Computed values

a-InGaZnO4 (low density, 5.24 g/cc), In atom (neighbours O at 2.06, 2.12, 2.12, 2.13 and 2.21 Å; H at 2.14 Å; nearest metal Zn at 3.03 Å; 2.14 Å from the defect) at an O vacancy holding two H (charge +1; as two H on metals; the missing O was bonded to 2 In and 2 Zn; nearest metals In at 2.0 Å, In at 2.2 Å, Zn at 2.2 Å, Zn at 2.3 Å and Ga at 3.4 Å) by HSE06 on r2SCAN geometries (remark: a learned potential made the glass; this method's Ga and In couplings were 30 to 70% too small in two measured radicals; the isotropic part lacks core polarization; this form is never the stable one in HSE06) => isotropic hyperfine constant A_iso of ¹¹⁵In -39.9 MHz, principal value of A(¹¹⁵In) with the smallest magnitude -38.4 MHz, second-strongest principal hyperfine coupling to the indium-115 nucleus -40.3 MHz, principal value of A(¹¹⁵In) with the largest magnitude -40.8 MHz